First-principles data

[optB88-vdW//rev-vdW-DF2] reaction ScCpCl* → Sc(Cp)* + Cl* on Al/Sc-terminated Al3Sc(111) (remark: the same calculation in rev-vdW-DF2 missed its lab check; the saddle has no imaginary mode on a rigid slab): forward barrier Ea,fwd, referenced to the adsorbed reactant = 0.77 eV
[RPBE//rev-vdW-DF2] the reaction SiHCl3* → SiCl3* + H* on Ni(111) (remark: the path may rise further; it probably has a faster way to split; only an estimate, as no saddle converged; further bonds break past the saddle; the reactant is unbound in this method, so this means little; the top lies below the separated reactants or products): forward barrier Ea,fwd, referenced to the adsorbed reactant = -0.16 eV
[RPBE//rev-vdW-DF2] dissociation of adsorbed HCO into adsorbed CH and O on O-precovered Rh(111) (7.9 O atoms per nm²), A = 1.01 nm² (remark: the layer rearranges into a higher form than its reference, and a lower one may exist; the search may have missed a lower arrangement of the layer): forward barrier Ea,fwd, referenced to the adsorbed reactant = 2.05 eV, reverse Ea relative to isolated adsorbed products = 1.22 eV, ΔΔE_TS (covered − clean, each vs. gas phase) = 1.60 eV
[RPBE//rev-vdW-DF2] dissociation of adsorbed MoO2Cl2 into adsorbed MoOCl2 and O on O-precovered Mo(110) (10.7 O atoms per nm²), A = 1.12 nm² (remark: the layer rearranges into a higher form than its reference, and a lower one may exist; an adsorbed state may be short-lived; it may split as it lands; the layer has a lower arrangement that the search missed; the barrier may be far too high, as the path may not begin at the reactant's lowest pose): forward barrier Ea,fwd, referenced to the adsorbed reactant = 0.50 eV
[optB88-vdW//rev-vdW-DF2] *Al(C2H5)2I → *Al(C2H5)2 + *I on theta-CuAl2(001) (Al-terminated) (remark: the same calculation in rev-vdW-DF2 missed its lab check; the top lies below the separated reactants or products): forward barrier Ea,fwd, referenced to the adsorbed reactant = 0.17 eV, saddle-point energy with respect to the gaseous reactant = -1.47 eV
[optB88-vdW//rev-vdW-DF2] SiFI3(a) → SiFI2(a) + I(a) on the Si-terminated (112) face of the tetragonal polymorph of MoSi2 (remark: the same calculation in rev-vdW-DF2 missed its lab check; an adsorbate has partly split): forward barrier Ea,fwd, referenced to the adsorbed reactant = 0.03 eV
[optB88-vdW//rev-vdW-DF2] HCO* → CO* + H* on Co/Si-terminated CoSi(100) (remark: the same calculation in rev-vdW-DF2 missed its lab check; the saddle is mainly another motion than the bond's breaking): forward barrier Ea,fwd, referenced to the adsorbed reactant = 0.47 eV
[optB88-vdW//rev-vdW-DF2] decomposition of surface-bound C2H5 to surface-bound CH3 and CH2 on aluminum-terminated RuAl(100) (remark: the same calculation in rev-vdW-DF2 missed its lab check): forward barrier Ea,fwd, referenced to the adsorbed reactant = 2.29 eV